DFT results

formula  space group  system  functional  remark  result
Al  Fm-3m  Al vacancy at the 1/2⟨110⟩ edge dislocation, Burgers vector 1/2⟨110⟩, line along ⟨112⟩, glide plane (111), one defect per 9.8 Å of line  DFT-PBEsol  -  distance of the lowest-energy site from the dislocation core centre 3.6 Å; excess Voronoi volume of its most stable site in the clean dislocation core -2.0 %
silicon carbide (SiC)  P6₃mc, no. 186  Si vacancy at the threading edge (a-type) dislocation, 4H stacking, [0001] line with b = 1/3⟨11-20⟩, glide on (11̄00), lowest-energy reconstruction found for the core, single defect per 10.1 Å length of dislocation  DFT-r2SCAN  a neighbour fills the vacancy at the core or in the bulk  distance of the lowest-energy site from the dislocation core centre, charge state 0 2.4 Å; ΔV/V (Voronoi) of its most favorable site in the clean core (q = 0) 14.7 %